| Compound | Space group | Functional | Mean electron effective mass [m_e] |
|---|---|---|---|
| Ca₂ScPuN₄ | P2/m | DFT (r2SCAN) | 1.80 |
| NaIn2F7 | Cmmm | DFT (r2SCAN) | 0.49 |
| Y₂Bi₂O₇ | Cm | DFT (r2SCAN) | 2.50 |
| Yb2Ti(BO3)2 | C2/m | r2SCAN+U | 1.10 |
| RbTlSnI₄ | I4mm | r2SCAN+rVV10 | 0.21 |
| TlCuCoCl₄ | I4̄ | r2SCAN+U+rVV10 | 17.00 |
| Na₂AcIrH₈ | P3̄m1 | DFT (r2SCAN) | 0.61 |
| K2NiF4-type barium orthostannate | - | DFT (r2SCAN) | 0.41 |
| KCu₂MoCl₈ | P1̄ | r2SCAN+U+rVV10 | 3.80 |
| Li2Cd2SbP | R3m | DFT (r2SCAN) | 0.08 |
| Cs₃Cu₅O₄ | P2₁/c | DFT (r2SCAN) | 1.40 |
| Li₅CoN₂Br | P4/mmm | DFT (r2SCAN) | 2.30 |
| C₁₅H₁₂N₄O₂ | P1̄ | r2SCAN+rVV10 | 12.00 |
| KSb₂Cl₇ | P1̄ | r2SCAN+rVV10 | 1.60 |
| AcP₂O₆Cl | C2/c | DFT (r2SCAN) | 1.00 |
| Hg3RuO2F6 | P-3m1 | r2SCAN+rVV10 | 34.00 |
| Ba₃O₂(AsO₄) | Cmc2₁ | DFT (r2SCAN) | 1.10 |
| C₁₂H₈Cl₂N₂ | P2₁/c | r2SCAN+rVV10 | 6.20 |
| K₃Pu₃TeS₈ | R3̄m | r2SCAN+rVV10 | 10.00 |
| Pb₄LuSb₃O₁₃ | R3m | DFT (r2SCAN) | 0.34 |
| barium pyroborate (Ba₂B₂O₅) | P2₁/c | DFT (r2SCAN) | 0.59 |
| CsSr(N₃)₃ | C2/c | DFT (r2SCAN) | 1.90 |
| Rb₃La₂NpTe₆ | C2/m | r2SCAN+rVV10 | 0.62 |
| CuCdRhF6 | P42nm | DFT (r2SCAN) | 1.90 |
| K₂PbSnO₄ | Pmn2₁ | DFT (r2SCAN) | 0.72 |
| Na₂BaNp₂O₇ | I4/mmm | DFT (r2SCAN) | 6.00 |
| La₂ZnCrO₆ | P1̄ | r2SCAN+U | 5.00 |
| C₈H₈N₆NiS₂ | P2₁/c | r2SCAN+rVV10 | 15.00 |
| cesium silver antimony iodide (Cs₂AgSbI₆) | Fm3̄m | r2SCAN+rVV10 | 0.21 |
| La5Tc2O12 | C2/m | DFT (r2SCAN) | 15.00 |
| CsNiHfS₃ | P1̄ | DFT (r2SCAN) | 3.80 |
| AgAlF₅ | Immm | DFT (r2SCAN) | 8.10 |